- Pt [Fm-3m, no. 225], (100) surface, without surface reconstruction: r2SCAN+rVV10 on rescaled PBEsol geometries (remark: not checked against measurements) surface energy σ 2.4 J/m^2; vs measured: Pt (Fm-3m): mean surface energy 2.28 J/m² (at the melting point)
- unsupported ultrathin film of rutile-phase GeO<sub>2</sub> (P42/mnm) consisting of 10 cation planes parallel to (001), 2×2 in-plane cell, uptake of 4 H<sub>2</sub>O per face per 78 Å²: r2SCAN+rVV10 (remark: this method missed its lab check) surface energy σ (mean of both faces, relative to the crystal and free H2O at 0 K) 0.7 J/m^2, [E(slab + n H<sub>2</sub>O) − E(bare slab) − n E(H<sub>2</sub>O)]/n -2.301 eV
- free-standing (0001) film of 4 cation layers cut from hexagonal (P-3m1) La<sub>2</sub>O<sub>3</sub>, peroxide-capped faces, 2 added O per face per 53 Å² cell, 2×2 periodicity, orientation indexed to a = 3.9 Å, b = 3.9 Å, c = 6.1 Å: LDA on r2SCAN+rVV10 geometries (remark: not checked against measurements) surface energy σ (mean of both faces, relative to the crystal and free O2 at 0 K) 0.7 J/m^2, energy relative to bulk hexagonal (P-3m1) phase and free O<sub>2</sub> at 0 K 303.6 meV per cation, energy to add oxygen from O<sub>2</sub> to the adsorbate-free film as peroxide, per added atom (negative if downhill) -0.397 eV, absolute difference in E<sub>vac</sub> between the top and bottom surfaces 0.00 eV
- a free-standing (112) film of 8 cation layers cut from tetragonal (P42/nmc) HfO2, indexed on a 3.6 × 3.6 × 5.2 Å cell, with 3 × (O replaced by 2 F) on each face per 36 Å² cell: r2SCAN on r2SCAN+rVV10 geometries (remark: not checked against measurements; it may have no barrier to the lower form; only metastable) surface energy σ (mean of both faces, relative to the crystal and free HF and H2O at 0 K) -1.1 J/m^2, excess energy over the bulk monoclinic (P21/c) polymorph and free HF and H<sub>2</sub>O molecules at 0 K -174.5 meV per cation, absolute difference in E<sub>vac</sub> between the top and bottom surfaces 0.05 eV